First-principles data

[r2SCAN meta-GGA] crystalline Al3Mo deposited on a-ZrO2, with 4.5 O/nm² at the interface (remark: a learned potential made the glass): work function of the parted electrode = 4.504 eV, unrelaxed work of separation = 3.170 J/m²
[r2SCAN meta-GGA] largely disordered Al3Ir deposited on a-HfO2, with 2 O/nm² at the interface (remark: a learned potential made the glass): work function of the parted electrode = 4.422 eV, unrelaxed work of separation = 3.468 J/m²
[r2SCAN meta-GGA] crystalline Pt3Ag deposited on a-ZrO2, with 2 O/nm² at the interface (remark: a learned potential made the glass): work function of the parted electrode = 6.016 eV, unrelaxed work of separation = 1.912 J/m²
[r2SCAN meta-GGA] crystalline Rh on amorphous ZrO2 with 7 O/nm² between them (remark: a learned potential made the glass): work function of the parted electrode = 6.235 eV, unrelaxed work of separation = 1.477 J/m²
[r2SCAN meta-GGA] InMo deposited on a-HfO2 (remark: a learned potential made the glass): work function of the parted electrode = 4.179 eV, unrelaxed work of separation = 0.559 J/m²
[r2SCAN meta-GGA] Zr3Pd deposited on a-HfO2 (remark: a learned potential made the glass): work function of the parted electrode = 3.388 eV, unrelaxed work of separation = 3.404 J/m²
[r2SCAN meta-GGA] Lu deposited on a-ZrO2 (remark: a learned potential made the glass): work function of the parted electrode = 3.145 eV, unrelaxed work of separation = 5.141 J/m²
[r2SCAN meta-GGA] crystalline Ru3Tc deposited on a-HfO2, with 2 O/nm² at the interface (remark: a learned potential made the glass): work function of the parted electrode = 5.310 eV, unrelaxed work of separation = 1.783 J/m²
[r2SCAN meta-GGA] Al3Ru on amorphous Al2O3 (remark: a learned potential made the glass): work function of the parted electrode = 4.096 eV, unrelaxed work of separation = 1.427 J/m²
[r2SCAN meta-GGA] crystalline ScTaN2 deposited on a-Al2O3, with 4.5 O/nm² at the interface (remark: a learned potential made the glass): work function of the parted electrode = 5.261 eV
[r2SCAN meta-GGA] FeZr deposited on a-HfO2 (remark: a learned potential made the glass): work function of the parted electrode = 3.348 eV, unrelaxed work of separation = 3.445 J/m²
[r2SCAN meta-GGA] largely disordered IrY deposited on a-HfO2 (remark: a learned potential made the glass): work function of the parted electrode = 3.055 eV, unrelaxed work of separation = 4.443 J/m²
[r2SCAN meta-GGA] crystalline Ti3VN4 deposited on a-HfO2, with 2 O/nm² at the interface (remark: a learned potential made the glass): work function of the parted electrode = 4.541 eV, unrelaxed work of separation = 3.063 J/m²
[r2SCAN meta-GGA] crystalline W3TiC4 on amorphous HfSiO4 (remark: a learned potential made the glass): work function of the parted electrode = 4.049 eV, unrelaxed work of separation = 0.941 J/m²
[r2SCAN meta-GGA] largely disordered HfPt deposited on a-Al2O3, with 4.5 O/nm² at the interface (remark: a learned potential made the glass): work function of the parted electrode = 4.254 eV
[r2SCAN meta-GGA] Ta3Al on amorphous HfSiO4 (remark: a learned potential made the glass): work function of the parted electrode = 4.070 eV, unrelaxed work of separation = 1.500 J/m²
[r2SCAN meta-GGA] NiRe deposited on a-HfSiO4 (remark: a learned potential made the glass): work function of the parted electrode = 4.366 eV, unrelaxed work of separation = 1.177 J/m²
[r2SCAN meta-GGA] crystalline HfW deposited on a-ZrO2 (remark: a learned potential made the glass): work function of the parted electrode = 3.720 eV, unrelaxed work of separation = 3.952 J/m²
[r2SCAN meta-GGA] Ba3Rh on amorphous Al2O3 (remark: a learned potential made the glass): work function of the parted electrode = 2.284 eV
[r2SCAN meta-GGA] crystalline Ta3Ir deposited on a-HfSiO4, with 7 O/nm² at the interface (remark: a learned potential made the glass): work function of the parted electrode = 4.844 eV, unrelaxed work of separation = 1.558 J/m²
[r2SCAN meta-GGA] crystalline TiAlN2 deposited on a-HfO2, with 4.5 O/nm² at the interface (remark: a learned potential made the glass): work function of the parted electrode = 6.093 eV
[r2SCAN meta-GGA] largely disordered Lu3Pd deposited on a-ZrO2, with 2 O/nm² at the interface (remark: a learned potential made the glass): work function of the parted electrode = 3.281 eV, unrelaxed work of separation = 5.077 J/m²
[r2SCAN meta-GGA] Ta3La deposited on a-Al2O3 (remark: a learned potential made the glass): work function of the parted electrode = 2.664 eV, unrelaxed work of separation = 2.432 J/m²
[r2SCAN meta-GGA] crystalline Nb3W deposited on a-ZrO2, with 2 O/nm² at the interface (remark: a learned potential made the glass): work function of the parted electrode = 4.662 eV, unrelaxed work of separation = 3.187 J/m²